Q: What does r2SCAN+U give for triclinic FeKNaO$_{10}$Si$_{4}$ (space group P-1)?
A: The elastic constant C$_{24}$ is -10.2 GPa, the elastic constant C$_{25}$ is -7.6 GPa, the elastic constant C$_{26}$ is -4.7 GPa, the elastic constant C$_{34}$ is 1.1 GPa, the elastic constant C$_{35}$ is -17.7 GPa and the elastic constant C$_{36}$ is -6.6 GPa.

Task: estimate the r2SCAN+rVV10 result for cadmoselite (cadmium selenide).
Answer: elastic constant C$_{11}$ 73.5 GPa, elastic constant C$_{12}$ 47.0 GPa, elastic constant C$_{13}$ 40.2 GPa, elastic constant C$_{33}$ 83.1 GPa and elastic constant C$_{44}$ 12.1 GPa
In experiments on it, the C11 is 74.1 GPa (hexagonal, single crystal, constant electric field), the C12 is 46.1 GPa (wurtzite), the C13 is 39.3 GPa (hexagonal, single crystal, constant electric field), the C33 is 83.6 GPa (hexagonal, single crystal, constant electric field) and the C44 is 13.4 GPa (hexagonal, single crystal, 298 K).

Task: estimate the r2SCAN+rVV10 result for MgIn2Te2Se2 (space group C2).
Answer: elastic constant C$_{11}$ 67.4 GPa, elastic constant C$_{12}$ 26.4 GPa, elastic constant C$_{13}$ 10.6 GPa, elastic constant C$_{22}$ 40.7 GPa, elastic constant C$_{23}$ 23.5 GPa and elastic constant C$_{33}$ 44.7 GPa

Task: estimate the r2SCAN meta-GGA result for Mg3AgAu2 (space group P4/mmm).
Answer: elastic constant C$_{11}$ 107 GPa, elastic constant C$_{12}$ 73.9 GPa, elastic constant C$_{13}$ 73.3 GPa, elastic constant C$_{33}$ 103 GPa, elastic constant C$_{44}$ 56.4 GPa and elastic constant C$_{66}$ 55.8 GPa

Q: What does r2SCAN meta-GGA give for cubic sodium strontium rhodium hydride NaSrRhH$_{6}$ (space group F-43m)?
A: The elastic constant C$_{11}$ is 75.3 GPa, the elastic constant C$_{12}$ is 22.1 GPa and the elastic constant C$_{44}$ is 24.4 GPa.

Q: What does r2SCAN meta-GGA give for tetragonal intermetallic Y$_{2}$NiGa$_{8}$ (space group P4/mmm)?
A: The elastic constant C$_{11}$ is 160 GPa, the elastic constant C$_{12}$ is 40.0 GPa, the elastic constant C$_{13}$ is 49.7 GPa, the elastic constant C$_{33}$ is 153 GPa, the elastic constant C$_{44}$ is 39.0 GPa and the elastic constant C$_{66}$ is 46.9 GPa.

Task: estimate the r2SCAN meta-GGA result for orthorhombic intermetallic TmPdZn (space group Pnma).
Answer: elastic constant C$_{44}$ 53.3 GPa, elastic constant C$_{55}$ 28.4 GPa and elastic constant C$_{66}$ 44.6 GPa

Task: estimate the r2SCAN+rVV10 result for triclinic C$_{28}$H$_{22}$N$_{2}$O$_{18}$Sm$_{2}$ (space group P-1).
Answer: elastic constant C$_{44}$ 13.8 GPa, elastic constant C$_{55}$ 29.3 GPa, elastic constant C$_{66}$ 20.1 GPa, elastic constant C$_{14}$ -7.4 GPa, elastic constant C$_{15}$ 13.1 GPa and elastic constant C$_{16}$ -3.8 GPa